With r2SCAN on r2SCAN+rVV10 geometries, we obtain for a free-standing (-101) film of 8 cation layers cut from monoclinic (P21/c) HfO2 (with 3 HCl taken up on each face per 35 Å² cell) (remark: not checked against measurements; some molecules are loosely bound and turn easily; sensitive to the arrangement of H) a vacuum-level difference ΔE<sub>vac</sub> between the two sides (absolute value) of 0.00 eV. With LDA on r2SCAN+rVV10 geometries, we obtain for an isolated slab with 8 metal-atom layers built from bulk P21/c ZrO<sub>2</sub> in the (110) orientation (39 Å² surface cell, 1 HCl added to each of the top and bottom faces) (remark: not checked against measurements; sensitive to the arrangement of H) a vacuum-level difference ΔE<sub>vac</sub> between the two sides (absolute value) of 0.00 eV. Calculations on an isolated slab with 6 metal-atom layers built from bulk P21/c Hf<sub>0.5</sub>Zr<sub>0.5</sub>O<sub>2</sub> in the (100) orientation (hafnium planes alternating with zirconium planes, each surface carrying 2 NH in place of 2 O per 27 Å² cell) with r2SCAN on r2SCAN+rVV10 geometries (remark: not checked against measurements; sensitive to the arrangement of H) yield a vacuum-level difference ΔE<sub>vac</sub> between the two sides (absolute value) of 0.00 eV.